Computed values

When SnIn₃Sc₃Se₈ (space group R3̄m) is calculated with BEEF-vdW, the E_form is -1.03 eV atom⁻¹. When NiSbSn (space group R3̄m) is calculated with LDA, the E_form is -0.15 eV atom⁻¹. We ran HSE06 on NaLiZnS2 (space group P3m1) and found that its E_form is -1.21 eV atom⁻¹. We ran HSE06 on PbCs₂Cl₂At₂ (space group I4/mmm) and found that its E_form is -1.62 eV atom⁻¹.